DFT results

When rhombohedral Zr3B2N2 in R-3m, no. 166 is calculated with DFT (PBEsol), the phonon-limited resistivity at 300 K along the best direction is 10.01 μΩ cm, the ratio of the highest to the lowest resistivity by direction is 1.70, the phonon-limited resistivity at 77 K by Ziman's formula is 0.74 μΩ cm, the rise of the phonon-limited resistivity with temperature at 300 K is 0.47 % per K, the Drude lifetime of the electrons at 300 K is 15.2 fs and the plasma energy in PBEsol is 5.26 eV. When hexagonal strontium zinc silicide (SrZnSi) in P63/mmc, no. 194 is calculated with DFT (PBEsol), the phonon-limited resistivity at 300 K along the best direction is 42.73 μΩ cm, the ratio of the highest to the lowest resistivity by direction is 3.99, the phonon-limited resistivity at 77 K by Ziman's formula is 8.33 μΩ cm, the rise of the phonon-limited resistivity with temperature at 300 K is 0.37 % per K, the Drude lifetime of the electrons at 300 K is 18.0 fs and the plasma energy in PBEsol is 2.19 eV. We ran DFT (PBEsol) on tetragonal La-Zn-Ga compound LaZn2Ga2 in I4/mmm, no. 139 and found that its phonon-limited resistivity at 300 K along the best direction is 12.94 μΩ cm, its ratio of the highest to the lowest resistivity by direction is 1.18, its phonon-limited resistivity at 77 K by Ziman's formula is 2.52 μΩ cm, its Drude lifetime of the electrons at 300 K is 13.9 fs, its plasma energy in PBEsol is 5.08 eV and its resistivity at 300 K of a square wire 8 nm wide is 31.6 μΩ cm. When hexagonal Li-Zn-Al compound LiZn2Al in P-6m2, no. 187 is calculated with r2SCAN meta-GGA, the phonon-limited resistivity at 300 K along the best direction is 9.47 μΩ cm, the ratio of the highest to the lowest resistivity by direction is 1.79, the phonon-limited resistivity at 77 K by Ziman's formula in r2SCAN is 1.99 μΩ cm, the rise of the phonon-limited resistivity with temperature at 300 K in r2SCAN is 0.36 % per K, the Drude lifetime of the electrons at 300 K in r2SCAN is 7.3 fs and the plasma energy in r2SCAN is 7.79 eV. We ran DFT (PBEsol) on TaWB2 in Amm2 and found that its phonon-limited resistivity at 300 K along the best direction is 10.60 μΩ cm, its ratio of the highest to the lowest resistivity by direction is 1.66, its phonon-limited resistivity at 77 K by Ziman's formula is 1.49 μΩ cm, its rise of the phonon-limited resistivity with temperature at 300 K is 0.42 % per K, its Drude lifetime of the electrons at 300 K is 9.6 fs and its plasma energy in PBEsol is 6.31 eV. We ran DFT (PBEsol) on tetragonal calcium copper germanide (CaCu2Ge2) in I4/mmm, no. 139 and found that its phonon-limited resistivity at 300 K along the best direction is 6.97 μΩ cm, its ratio of the highest to the lowest resistivity by direction is 1.77, its phonon-limited resistivity at 77 K by Ziman's formula is 1.65 μΩ cm, its rise of the phonon-limited resistivity with temperature at 300 K is 0.36 % per K, its Drude lifetime of the electrons at 300 K is 13.8 fs and its plasma energy in PBEsol is 6.02 eV. We ran DFT (PBEsol) on rhombohedral lithium rhodium fluoride (Li2RhF) in R-3m, no. 166 and found that its phonon-limited resistivity at 300 K along the best direction is 9.47 μΩ cm, its ratio of the highest to the lowest resistivity by direction is 1723.31, its phonon-limited resistivity at 77 K by Ziman's formula is 2.13 μΩ cm, its rise of the phonon-limited resistivity with temperature at 300 K is 0.36 % per K, its Drude lifetime of the electrons at 300 K is 11.0 fs and its plasma energy in PBEsol is 5.61 eV. When Mg5In in R32 is calculated with r2SCAN meta-GGA, the phonon-limited resistivity at 300 K along the best direction is 6.73 μΩ cm. We ran DFT (PBEsol) on tetragonal Pd-Pt-Cd compound PdPtCd2 in P4/mmm, no. 123 and found that its phonon-limited resistivity at 300 K along the best direction is 2.35 μΩ cm, its ratio of the highest to the lowest resistivity by direction is 1.83, its phonon-limited resistivity at 77 K by Ziman's formula is 0.68 μΩ cm, its rise of the phonon-limited resistivity with temperature at 300 K is 0.35 % per K, its Drude lifetime of the electrons at 300 K is 30.2 fs and its plasma energy in PBEsol is 6.92 eV. When NiPtInSb in P3m1 is calculated with r2SCAN meta-GGA, the phonon-limited resistivity at 300 K along the best direction is 7.50 μΩ cm. We ran r2SCAN meta-GGA on RbCu4S3 in P4/mmm and found that its phonon-limited resistivity at 300 K along the best direction is 61.24 μΩ cm. We ran DFT (PBEsol) on hexagonal Hf3N2S in P-6m2, no. 187 and found that its phonon-limited resistivity at 300 K along the best direction is 16.92 μΩ cm, its ratio of the highest to the lowest resistivity by direction is 2.24, its phonon-limited resistivity at 77 K by Ziman's formula is 3.26 μΩ cm, its rise of the phonon-limited resistivity with temperature at 300 K is 0.41 % per K, its Drude lifetime of the electrons at 300 K is 17.7 fs and its plasma energy in PBEsol is 3.21 eV.